CdHgS2, (11-20) film, about 8 Å thick; rSCAN; ionization potential (IP): 6.2 eV
ScYO3 (Cm); r2SCAN meta-GGA (remark: doubtful); orientationally averaged effective hole mass (harmonic average): 1.383 m0